Within DFT (PBE), Hf4CN3 (R-3m) is found to have an E_form of -1.71 eV atom⁻¹.
Y4Sb2Te3 (P-43m) was studied in r2SCAN meta-GGA, where its E_form equals -0.98 eV atom⁻¹.
PtPN3 (Amm2) was studied in DFT-LDA (remark: doubtful: it relaxed to a cell whose proportions differ from the given one's by over 8%), where its E_form equals -0.01 eV atom⁻¹.
ZrNiSi4 (R-3m) was studied in DFT (PBE) (remark: doubtful: it includes the strain energy of another functional's geometry), where its E_form equals -0.38 eV atom⁻¹.
Within MACE-MPA-0 (machine-learned potential), PbSrZrSnO6 (P4/mmm) is found to have an E_form of -2.44 eV atom⁻¹.
Sc2YInO6 (Cm) was studied in DFT (PBEsol), where its E_form equals -3.07 eV atom⁻¹.
Ca4Te3Se (Pm-3m) was studied in DFT-LDA, where its E_form equals -1.84 eV atom⁻¹.
Within DFT (PBE), Cs2AuAlI6 (P4/mmm) is found to have an E_form of -0.95 eV atom⁻¹.
MgCd3Sn2O6 (P3m1) was studied in DFT-LDA (remark: doubtful: it includes the strain energy of another functional's geometry), where its E_form equals -1.38 eV atom⁻¹.
GaAlNSb (Pmm2) was studied in r2SCAN meta-GGA (remark: doubtful: it includes the strain energy of another functional's geometry), where its E_form equals -0.22 eV atom⁻¹.
Within DFT (PBEsol), WReSe4 (P-6m2) (remark: doubtful: it includes the strain energy of another functional's geometry) is found to have an E_form of -0.29 eV atom⁻¹.
Within PET-OMat-S (machine-learned potential), 1T-NbSe2 (P-3m1) (remark: doubtful: it includes the strain energy of another functional's geometry) is found to have an E_form of -0.79 eV atom⁻¹.
Within PET-MAD-S 1.6 (machine-learned potential), V2WGe6 (C222) is found to have an E_form of -0.04 eV atom⁻¹.
Within r2SCAN meta-GGA, Mg3ZnSe4 (P-43m) is found to have an E_form of -1.30 eV atom⁻¹.
GeBiSbS4 (I-4m2) was studied in RPBE, where its E_form equals -0.11 eV atom⁻¹.
Within DFT (PBE), BaSrZrNbO6 (F-43m) is found to have an E_form of -3.03 eV atom⁻¹.
Within PET-MAD-S 1.6 (machine-learned potential), SiGe5N8 (Pm) is found to have an E_form of -0.37 eV atom⁻¹.
PbCuS2 (P4/mmm) was studied in r2SCAN meta-GGA, where its E_form equals -0.18 eV atom⁻¹.
Within r²SCAN+rVV10, Cu3Au3Sn2 (Amm2) (remark: doubtful: it includes the strain energy of another functional's geometry) is found to have an E_form of 0.02 eV atom⁻¹.
Within DFT (PBE), L10-ordered MnGa is found to have an E_form of -0.15 eV atom⁻¹.
FeTi2P2Cl2 (Cm) was studied in r2SCAN meta-GGA (remark: doubtful: it includes the strain energy of another functional's geometry), where its E_form equals -0.86 eV atom⁻¹.
GeSn4S5 (I4/mmm) was studied in DFT (PBEsol), where its E_form equals -0.40 eV atom⁻¹.
CsRbYTlCl6 (F-43m) was studied in PET-MAD-S 1.6 (machine-learned potential), where its E_form equals -2.23 eV atom⁻¹.
SnSiS4 (I-4) was studied in DFT (PBEsol), where its E_form equals -0.52 eV atom⁻¹.